* Ta(N(CH3)2)4(NH3) adsorbed on N-terminated ε-TaN(10-11): rev-vdW-DF2 (remark: some starts fell apart, so it may be short-lived) longest C-N bond length within the adsorbate 1.49 Å, C-H bond length within the adsorbate 1.16 Å
* gaseous InH3(NMe3), name: trihydrido(trimethylamine)indium: CCSD(T)//ωB97X-D3(BJ) (remark: not checked against measurements) vertical ionization energy 9.49 eV, adiabatic ionization energy (the cation is in loosely held pieces) 8.54 eV
* the gas-phase reaction SiCl3(NEtMe) → SiCl2(NEtMe) + Cl: r2SCAN-D4//PBE0-D3(BJ) bond dissociation enthalpy at 298 K 446.1 kJ/mol
* I in place of one Si atom in the top plane of the Si-terminated NiSi2(111) surface, I relaxes off the site: RPBE on rescaled rev-vdW-DF2 geometries (remark: the same calculation in rev-vdW-DF2 missed its lab check on pure metals) substitution energy (I taken from gaseous HI minus ½ H2, Si returned to solid Si) -0.01 eV, segregation energy (from the like site 4.6 Å deep, negative if this site is favored) -4.37 eV
* amorphous gallium-zinc oxide (2:1 Ga:Zn), Ga atom (bonded to 4 O; 3.73 Å from the defect) at an O vacancy holding two H (charge 0; as two H on metals; the missing O was bonded to 3 Ga; nearest metals Ga at 1.6 Å, Ga at 2.2 Å, Ga at 3.1 Å, Zn at 3.2 Å and Ga at 3.3 Å): r²SCAN (remark: such values missed their lab check; a learned potential made the glass) quadrupole coupling C_Q of ⁷¹Ga 23.2 MHz, field-gradient asymmetry η 0.42
* unpassivated W(110) surface, reaction BCl3 → BCl2* + Cl* (dissociative adsorption), 1.13 nm² cell: r2SCAN+rVV10 Bader charge of the reacting B atom at the transition state 0.85 e, Bader charge of the reacting Cl atom at the transition state -0.55 e
* Si–N bond cleavage by aqueous HF$_{2}$⁻ in the silicon nitride cluster model Si(NHSiH$_{3}$)$_{2}$(NH$_{2}$)-NHSiH$_{3}$, 3 further explicit waters, etchant at 1 mol/L, associative path: LC-ωPBE-D3(BJ)/SMD//B3LYP-D4 (remark: this method missed its lab check; in ωB97M-V/SMD it lies below a neighboring minimum, so is no barrier from that side) Gibbs energy of the third transition state relative to the separated reactants (H transfer, 25 °C) 44.0 kJ/mol
* clean wurtzite ZnO(10-10), N atom (in C6H18HfN3; bonded to 2 C and Hf) of the adsorbed product of the step Hf(NMe2)4 → Hf(NMe2)3* + NMe2*, coverage 0.75 per nm²: HSE06 ΔSCF on r2SCAN+rVV10 geometries (remark: not checked against measurements; the product may have lower forms) core-level N 1s binding-energy shift (relative to N bonded to 2 C and Hf in gaseous Hf(NMe2)4) -0.11 eV
* gaseous Ir(EtCp), name: (ethylcyclopentadienyl)iridium: r2SCAN-D4//ωB97X-D3(BJ) electronic energy of the singlet relative to the triplet 0.31 eV
* the product complex of the gas-phase ligand exchange WCl5 + AlH3 → WHCl4 + AlH2Cl, doublet: ωB97X-V W-Cl distance (bond that the reaction breaks) 4.30 Å, W-Cl Mayer bond order (bond that the reaction breaks) 0.00, Al-H distance (bond that the reaction breaks) 2.67 Å, Al-H Mayer bond order (bond that the reaction breaks) 0.03, W-H distance (bond that the reaction forms) 1.68 Å, W-H Mayer bond order (bond that the reaction forms) 0.90
* low-density a-InGaZnO$_{4}$ (ρ = 4.75 g/cm³), O atom (bonded to 1 In, 1 Ga and 1 Zn at 1.77 to 2.14 Å), defect-free, quenched sample 3: r2SCAN with semicore states (remark: such values missed their lab check; a learned potential made the glass) quadrupole coupling C_Q of ¹⁷O 4.09 MHz
* aqueous cleavage of the Si-O bond of Si(CH3)3-OSi(OH)3 (a cluster model of a silylated oxide or low-k film) by water (helped by acetic acid), 3 further explicit waters, etchant at 1 mol/L, direct path with no adduct: r2SCAN-D4/SMD//B3LYP-D4 (remark: this method missed its lab check; the change with temperature is unreliable) log10 of the Eyring rate per bond in s⁻¹ (80 °C, 1 mol/L of etchant) -1.4